With rev-vdW-DF2//r2SCAN+rVV10, we obtain for the reaction SiH2* → SiH* + H* (decomposition of an adsorbed fragment; the group's H moves to a surface Si atom that is two bonds from its site) bridging the two atoms of one dimer (Si and Si) on otherwise clean Si(001)-2×1, strained by +1.5% in its plane (2.44 nm² cell) (remark: r2SCAN+rVV10 missed its lab check on barriers; the path was followed in a higher electronic state) an Ea of 1.01 eV and a backward reaction barrier of 0.86 eV.
Calculations on the reaction B-O-H* + Sn(NMe2)4 → B-O-Sn(NMe2)3* + HNMe2 (next cycle's ligand exchange; following O-H* + BCl3 → O-BCl2* + HCl and then O-BCl2* + H2O → O-BCl(OH)* + HCl and then O-BCl(OH)* + H2O → O-B(OH)2* + HCl; the grafted B is bonded to one O of the surface) on α-cristobalite SiO2(101) with 4.9 single silanols per nm² (1.63 nm² cell) with HSE06-D3(BJ)//r2SCAN+rVV10 with a ωB97M-V cluster correction (remark: r2SCAN+rVV10 missed its lab check on barriers; a lower path may exist) yield an activation energy Ea measured from the adsorbed state of 0.52 eV, a transition-state energy relative to the separated reactants of -1.06 eV, a reverse activation energy relative to the adsorbed products of 1.25 eV and a largest energy rise from any state to any later state along the reaction coordinate, including product desorption of 1.57 eV.
Calculations on the germanium–vacancy pair (Ge_C–V_C) in cubic diamond (C) (charge +1, spin 1/2, about C2h symmetry, nucleus: Ge with 6 C at 2.02 to 2.04 Å, part of the defect, 2.02 Å from the atom with the most spin) with hybrid DFT (HSE06) (remark: the isotropic part lacks core polarization) yield a ⁷³Ge Fermi contact hyperfine interaction of 61.8 MHz and a ⁷³Ge dipolar hyperfine constant T (A∥ = a_iso + 2T) of -1.06 MHz.
Calculations on an In atom (bonded to 6 O at 2.09 to 2.43 Å) in amorphous In-Zn-O with In:Zn = 2:1 (undefected host, quenched structure no. 3) with LAK on r2SCAN geometries (remark: such values missed their lab check, which had only other elements; a learned potential made the glass) yield a nuclear quadrupole interaction constant C_Q(¹¹⁵In) of 297 MHz.